Formula, Symmetry, System, Functional, DOS near E_F (about ±0.4 eV) [states/eV per atom], Energy relative to the FM-initialized state [meV per Mn atom]
GaMnZr2Hf3Sb2, "Amm2, orthorhombic", NM calculation, PBEsol, 0.947, 856.6